First-principles data

With r2SCAN+U, we obtain for dwornikite (NiSO4·H2O) a spin polarisation of a current along its best direction of 0.0 %, a largest altermagnetic splitting of 0.00 eV, a mean altermagnetic splitting of 0.000 eV and a lead of the best altermagnetic order over the best other of -0.3 meV per magnetic atom.
With r2SCAN+rVV10, we obtain for Cs2VS3 (Cmcm) a spin polarisation of a current along its best direction of 0.0 %, a largest altermagnetic splitting of 0.00 eV and a mean altermagnetic splitting of 0.000 eV.